Relaxed structures from a DFT study of these cases:
- an As vacancy with added H near the interface of Al2O3 on cation-terminated In0.5Ga0.5As(001)
- an As vacancy near the interface of Al2O3 on cation-terminated In0.5Ga0.5As(001)

They can include metastable forms and reference structures, such as a clean host or a free molecule. Learned potentials proposed many of the starting structures, and made any amorphous part.

A periodic cell (Al58As47Ga28H3In28O98, charge +1, net moment 1 μB), relaxed in HSE06:
262
Lattice="11.849 0 0 0 11.7451 0 0.4268 0.5867 31.418" pbc="T T T"
In 6.489 5.639 0.025
In 0.49 0.104 0.072
Ga 9.07 3.137 0.081
O 7.861 10.583 0.134
Ga 2.659 3.309 0.247
In 11.407 6.598 0.274
In 6.13 0.041 0.477
Ga 2.902 9.149 0.825
Ga 8.955 9.261 0.848
As 4.385 4.718 1.533
As 7.641 1.8 1.659
As 10.247 4.697 1.658
As 1.678 1.661 1.834
As 1.531 7.458 1.821
As 7.516 7.452 1.756
As 10.549 10.761 1.877
As 4.416 10.596 2.005
In 5.921 3.241 3.091
In 11.88 3.2 3.123
Ga 9.017 0.348 3.221
Ga 3.083 6.062 3.189
Ga 8.873 6.053 3.248
In 5.983 8.937 3.296
In 0.069 9.095 3.318
Ga 2.999 0.316 3.397
As 1.667 4.61 4.642
As 7.625 10.516 4.625
As 4.457 1.765 4.724
As 10.306 1.815 4.72
As 7.51 4.606 4.703
As 4.323 7.558 4.737
As 10.289 7.55 4.681
As 1.671 10.518 4.801
In 6.025 0.206 6.139
In 11.919 6.096 6.128
Ga 8.939 9.045 6.138
In 11.875 0.281 6.167
Ga 3.02 3.177 6.16
Ga 8.911 3.199 6.191
In 5.953 6.099 6.176
Ga 3.008 9.036 6.233
As 1.654 1.712 7.644
As 7.576 1.694 7.648
As 4.367 4.63 7.649
As 10.301 4.659 7.638
As 7.548 7.596 7.625
As 4.413 10.504 7.641
As 10.295 10.517 7.618
As 1.63 7.552 7.661
Ga 3.024 0.214 9.086
Ga 8.944 0.225 9.102
In 5.97 3.16 9.101
In 11.899 3.184 9.105
Ga 2.993 6.069 9.112
Ga 8.913 6.125 9.084
In 5.951 9.019 9.14
In 11.871 9.045 9.091
As 4.39 1.674 10.566
As 10.318 1.698 10.576
As 1.635 4.634 10.611
As 7.533 4.667 10.578
As 4.365 7.499 10.601
As 10.289 7.564 10.562
As 1.644 10.486 10.562
As 7.557 10.508 10.571
In 11.94 0.243 12.037
Ga 3.03 3.129 12.017
Ga 8.935 3.199 11.993
Ga 2.946 8.935 12.015
Ga 8.902 9.015 12.004
In 6.01 0.255 12.053
In 5.925 6.057 12.148
In 11.882 6.126 12.06
As 4.354 10.428 13.364
As 10.29 10.51 13.414
As 1.682 1.727 13.542
As 7.589 1.793 13.503
As 10.304 4.633 13.517
As 7.603 7.526 13.54
As 4.307 4.523 13.612
As 1.548 7.568 13.624
Ga 9.061 0.336 14.831
Ga 3.021 11.848 14.824
In 5.934 9.03 14.861
In 12.007 3.314 15.027
Ga 9.02 6.098 15.044
In 11.646 8.968 14.985
In 5.988 3.18 15.071
In 2.559 5.676 15.319
As 7.623 10.598 16.129
As 4.678 1.226 16.312
As 1.504 10.569 16.288
As 4.442 7.461 16.373
As 10.43 1.672 16.466
As 7.655 4.574 16.549
As 10.41 7.38 16.673
Ga 3.078 9.133 17.423
Ga 8.838 9.043 17.497
H 0.665 7.538 17.573
In 6.435 6.511 17.781
In 0.359 0.46 18.025
Ga 8.935 2.893 18.001
In 6.53 11.937 18.058
Ga 3.48 1.903 18.19
Ga 2.045 5.494 18.187
O 1.438 7.576 18.189
O 7.385 8.221 18.421
O 1.669 2.06 18.589
O 7.938 1.526 18.922
O 4.399 3.29 19.018
H 9.694 3.758 19.044
O 3.242 9.921 18.988
O 8.778 10.222 19.082
O 3.424 5.957 19.486
O 4.073 0.833 19.648
O 0.972 4.673 19.624
Al 0.889 8.277 19.728
O 5.923 10.536 19.681
Al 4.708 4.779 19.817
O 6.098 5.864 19.783
O 11.323 9.25 19.805
Al 7.286 9.378 19.771
O 11.685 11.719 19.97
Al 1.261 2.955 20.056
Al 10.182 10.685 20.13
Al 4.138 10.856 20.108
Al 4.453 2.274 20.734
O 11.845 7.059 20.669
Al 8.056 1.488 20.751
O 11.558 2.555 20.772
O 2.285 8.29 20.811
O 6.326 2.206 20.925
Al 3.171 6.822 21.008
O 9.631 0.554 21.102
O 2.667 2.955 21.136
Al 0.516 5.502 21.143
O 7.192 8.277 21.199
O 4.827 4.043 21.427
Al 6.264 6.736 21.351
O 8.615 3.121 21.488
Al 10.902 8.424 21.453
O 9.53 9.654 21.468
Al 11.483 0.87 21.619
O 3.261 10.614 21.74
Al 10.35 3.293 21.9
Al 6.809 3.689 21.94
O 2.17 5.654 21.916
O 4.614 6.944 21.943
O 7.422 11.937 21.933
O 10.995 4.939 22.125
O 4.393 1.138 22.215
O 7 5.461 22.342
Al 2.186 9.271 22.338
O 1.311 0.94 22.368
Al 3.09 4.118 22.474
O 9.835 7.435 22.486
Al 8.436 8.62 22.542
O 0.364 9.124 22.473
Al 6.072 1.067 22.66
Al 9.043 11.498 22.804
Al 2.911 12.06 22.838
O 10.916 11.468 23.005
O 11.074 2.34 23.204
O 6.594 2.695 23.375
Al 10.322 6.038 23.427
O 2.879 8.107 23.529
O 1.631 3.786 23.609
O 4.18 4.799 23.708
O 8.561 10 23.713
Al 1.104 2.078 23.774
Al 3.811 6.592 23.848
Al 11.878 10.283 23.804
O 8.912 1.188 23.938
O 7.586 7.722 23.853
Al 7.349 6.007 24.031
O 1.872 10.382 23.981
O 9.008 5.196 24.21
O 2.842 1.315 24.345
O 6.262 0.463 24.402
O 11.767 6.382 24.395
Al 7.415 1.78 24.616
Al 1.193 5.141 24.733
O 5.279 6.847 24.753
Al 10.361 1.713 24.899
Al 2.435 8.998 25.008
Al 8.189 8.968 25.131
O 12.134 1.474 25.209
Al 5.088 4.697 25.244
O 6.848 4.824 25.228
O 2.632 5.996 25.231
O 11.067 9.597 25.202
O 6.384 9.575 25.423
O 9.494 7.606 25.55
Al 8.59 4.172 25.709
Al 11.421 7.806 25.676
O 10.294 3.396 25.763
Al 3.731 1.502 25.883
Al 5.422 8.19 25.916
Al 6.127 11.253 25.893
O 4.661 3.068 25.955
O 7.893 2.555 26.057
O 1.276 8.35 26.134
O 3.744 8.806 26.139
O 9.786 0.538 26.28
O 1.065 4.344 26.308
O 4.62 11.857 26.542
O 8.633 9.741 26.699
Al 10.323 10.542 26.686
Al 0.772 1.085 26.828
O 4.55 5.392 26.888
Al 2.646 5.145 27.018
O 11.175 6.609 27.03
O 12.127 11.211 27.04
O 2.425 1.526 27.113
Al 11.451 3.701 27.097
Al 9.409 6.693 27.054
O 6.624 7.494 27.071
O 8.762 5.082 27.243
O 6.987 12.099 27.23
Al 8.503 1.324 27.388
Al 2.627 8.148 27.533
Al 4.874 3.701 27.726
O 11.578 2.099 27.858
O 1.948 6.51 27.951
Al 7.672 8.871 28.037
Al 5.632 6.363 28.105
O 3.126 3.851 28.198
O 10.862 9.481 28.193
O 4.21 7.619 28.314
O 6.287 4.652 28.442
Al 12.142 6.248 28.433
O 6.102 9.723 28.437
Al 5.446 12.17 28.369
O 4.929 2.141 28.471
O 8.793 2.719 28.52
O 8.896 7.497 28.468
O 2.001 9.567 28.632
Al 0.404 10.441 28.591
Al 8.023 4.262 28.713
O 11.785 4.534 28.681
Al 3.099 1.994 28.758
O 9.266 12.108 28.847
O 3.741 11.939 29.139
Al 10.632 1.41 29.236
Al 5.211 8.584 29.4
Al 10.027 8.509 29.453
O 8.486 9.55 29.498
O 6.16 7.115 29.744
O 11.479 7.224 29.669
Al 3.053 10.501 29.734
O 11.8 11.784 29.706
Al 8.093 11.196 29.789
O 6.534 12.06 29.843
O 1.726 2.154 29.903
Al 0.647 3.559 30.024
O 8.304 4.77 30.437
O 10.896 2.7 30.55
O 4.182 9.382 30.549
H 4.12 3.243 30.685
O 1.495 4.658 31.079
O 10.44 8.79 31.188
O 2.151 10.778 31.213

A periodic cell (Al58As47Ga28H3In28O98, charge -1, net moment 1 μB), relaxed in HSE06:
262
Lattice="11.849 0 0 0 11.7451 0 0.4268 0.5867 31.418" pbc="T T T"
In 6.508 5.635 0.032
In 0.497 0.115 0.069
Ga 9.09 3.138 0.086
O 7.853 10.576 0.13
Ga 2.666 3.32 0.251
In 11.43 6.598 0.277
In 6.141 0.058 0.469
Ga 2.917 9.174 0.837
Ga 8.964 9.267 0.838
As 4.389 4.747 1.534
As 7.645 1.819 1.66
As 10.253 4.713 1.663
As 1.675 1.683 1.837
As 1.541 7.488 1.827
As 7.52 7.469 1.755
As 10.545 10.783 1.869
As 4.424 10.633 2.01
In 11.889 3.229 3.136
In 5.928 3.275 3.091
Ga 9.022 0.374 3.224
Ga 3.099 6.103 3.195
Ga 8.882 6.084 3.25
In 5.995 8.972 3.297
In 0.075 9.131 3.317
Ga 3.006 0.356 3.402
As 1.673 4.661 4.635
As 7.624 10.56 4.627
As 4.458 1.814 4.722
As 10.303 1.849 4.723
As 7.511 4.647 4.7
As 4.33 7.609 4.743
As 10.293 7.592 4.675
As 1.669 10.565 4.796
In 6.027 0.263 6.144
In 11.931 6.151 6.128
Ga 8.947 9.094 6.138
In 11.88 0.327 6.18
Ga 3.026 3.242 6.159
Ga 8.91 3.245 6.196
In 5.966 6.151 6.185
Ga 3.012 9.101 6.242
As 1.649 1.792 7.628
As 4.366 4.694 7.647
As 10.309 4.715 7.62
As 7.564 7.655 7.62
As 4.401 10.589 7.644
As 10.292 10.566 7.619
As 7.563 1.757 7.653
As 1.624 7.627 7.655
Ga 3.012 0.322 9.098
Ga 8.94 0.289 9.105
In 5.961 3.232 9.128
In 11.892 3.248 9.112
Ga 2.999 6.157 9.108
Ga 8.941 6.186 9.086
In 5.963 9.1 9.119
In 11.867 9.106 9.119
As 1.605 10.622 10.541
As 4.357 1.783 10.598
As 10.304 1.767 10.567
As 1.625 4.724 10.584
As 7.56 4.738 10.558
As 4.37 7.604 10.564
As 10.313 7.6 10.593
As 7.557 10.577 10.561
Ga 2.946 9.089 11.945
In 6.003 0.339 12.044
Ga 8.945 3.274 12.011
Ga 8.902 9.072 12.003
In 11.91 0.353 12.092
Ga 2.978 3.265 12.066
In 5.96 6.163 12.095
In 11.911 6.154 12.132
As 4.336 10.544 13.343
As 10.233 10.579 13.425
As 7.576 1.862 13.493
As 7.579 7.633 13.538
As 1.621 7.724 13.534
As 1.57 1.905 13.587
As 10.319 4.643 13.569
As 4.319 4.729 13.56
Ga 2.994 0.281 14.761
Ga 8.916 0.314 14.897
In 5.942 9.193 14.875
In 5.94 3.274 15.017
Ga 8.995 6.152 15.025
In 11.672 9.058 14.957
Ga 2.99 6.273 15.053
In 11.756 3.222 15.313
As 1.56 10.632 16.192
As 4.581 1.395 16.276
As 7.415 10.766 16.308
As 4.534 7.642 16.388
As 7.662 4.565 16.516
As 10.315 1.442 16.573
As 10.388 7.47 16.608
In 1.718 4.759 16.841
H 0.767 7.712 17.446
Ga 2.955 9.114 17.468
Ga 8.762 9.095 17.451
Ga 3.214 2.616 17.797
In 6.414 6.446 17.791
Ga 8.877 2.784 18.025
In 0.469 0.346 18.067
O 1.498 7.863 18.072
In 6.152 12.076 18.333
O 7.411 8.137 18.394
O 1.728 1.897 18.708
O 7.858 1.47 18.97
O 4.478 3.224 19.017
H 9.619 3.699 19.035
O 3.128 9.986 18.998
O 8.779 10.132 19.105
O 3.561 5.978 19.458
O 4.434 0.683 19.619
O 0.901 4.508 19.666
Al 0.922 8.21 19.696
O 5.884 10.293 19.745
Al 4.713 4.76 19.796
O 6.199 5.76 19.792
O 11.328 9.163 19.813
Al 7.3 9.26 19.767
O 11.697 11.607 19.98
Al 1.257 2.88 20.101
Al 10.186 10.583 20.126
Al 4.153 10.75 20.138
Al 4.472 2.186 20.646
O 11.889 6.997 20.657
Al 8.078 1.437 20.781
O 11.552 2.41 20.822
O 2.308 8.237 20.811
Al 3.216 6.756 20.931
O 6.349 2.152 20.97
O 9.636 0.463 21.108
O 2.711 2.853 21.136
Al 0.569 5.421 21.078
O 7.252 8.171 21.207
Al 6.281 6.66 21.344
O 4.859 3.995 21.408
Al 10.938 8.344 21.446
O 8.644 3.061 21.513
O 9.564 9.582 21.495
Al 11.499 0.753 21.594
O 3.258 10.567 21.767
Al 10.386 3.231 21.913
Al 6.795 3.651 21.936
O 2.225 5.605 21.908
O 4.636 6.914 21.963
O 7.43 11.896 21.969
O 11.044 4.877 22.122
O 4.389 1.103 22.216
Al 2.196 9.203 22.331
O 1.304 0.873 22.396
Al 3.144 4.061 22.429
O 7.027 5.409 22.361
O 9.868 7.366 22.503
Al 8.47 8.551 22.549
O 0.377 9.068 22.49
Al 6.069 1.054 22.647
Al 9.051 11.444 22.811
Al 2.924 12.029 22.841
O 10.925 11.429 23.031
O 11.081 2.352 23.283
O 6.605 2.674 23.393
Al 10.379 5.955 23.403
O 2.894 8.068 23.545
O 1.673 3.733 23.602
O 4.212 4.756 23.691
O 8.575 9.945 23.723
Al 1.096 2.044 23.772
Al 3.847 6.551 23.758
Al 11.895 10.233 23.809
O 7.602 7.673 23.879
O 8.927 1.132 23.965
Al 7.416 5.951 24.022
O 1.871 10.33 24.015
O 9.057 5.149 24.228
O 2.853 1.268 24.36
O 11.792 6.333 24.412
O 6.258 12.189 24.415
Al 7.428 1.748 24.611
Al 1.235 5.089 24.708
O 5.259 6.798 24.77
Al 10.38 1.685 24.907
Al 2.445 8.948 25.015
Al 8.2 8.928 25.139
O 12.152 1.446 25.233
Al 5.096 4.73 25.239
O 6.873 4.815 25.247
O 2.666 5.938 25.234
O 11.081 9.557 25.219
O 6.388 9.547 25.436
O 9.502 7.58 25.577
Al 8.603 4.138 25.724
Al 11.434 7.757 25.672
O 10.293 3.355 25.809
Al 3.746 1.497 25.877
Al 5.423 8.153 25.9
Al 6.135 11.232 25.895
O 4.663 3.077 25.964
O 7.895 2.521 26.066
O 1.288 8.305 26.152
O 3.753 8.778 26.162
O 9.806 0.508 26.306
O 1.077 4.315 26.304
O 4.639 11.855 26.564
O 8.64 9.713 26.71
Al 10.339 10.508 26.685
Al 0.793 1.058 26.839
O 4.566 5.39 26.916
Al 2.657 5.127 26.999
O 11.183 6.581 27.046
O 2.444 1.51 27.122
Al 11.476 3.672 27.098
Al 9.419 6.664 27.069
O 6.614 7.484 27.091
O 12.146 11.185 27.056
O 7.001 12.066 27.245
O 8.767 5.056 27.26
Al 8.514 1.298 27.389
Al 2.635 8.124 27.545
Al 4.883 3.696 27.723
O 11.607 2.078 27.881
O 1.962 6.482 27.961
Al 7.677 8.848 28.043
Al 5.631 6.352 28.126
O 3.132 3.839 28.202
O 10.869 9.466 28.211
Al 12.158 6.226 28.439
O 4.206 7.608 28.36
Al 5.45 12.167 28.362
O 4.943 2.139 28.484
O 8.807 2.694 28.538
O 6.296 4.638 28.467
O 8.903 7.472 28.483
O 6.122 9.714 28.473
Al 0.409 10.428 28.608
Al 8.032 4.241 28.72
O 11.796 4.514 28.685
O 2.006 9.55 28.656
Al 3.113 1.99 28.755
O 9.266 12.089 28.865
O 3.751 11.933 29.147
Al 10.625 1.403 29.238
Al 5.219 8.577 29.421
Al 10.035 8.49 29.459
O 8.494 9.526 29.513
O 11.49 7.203 29.678
Al 3.062 10.496 29.739
O 11.802 11.776 29.719
O 6.171 7.108 29.762
Al 8.079 11.174 29.781
O 6.533 12.059 29.846
O 1.75 2.15 29.92
Al 0.661 3.548 30.022
O 8.32 4.762 30.444
O 10.91 2.692 30.562
O 4.195 9.388 30.569
H 4.142 3.263 30.701
O 1.499 4.66 31.077
O 10.457 8.787 31.193
O 2.163 10.791 31.22
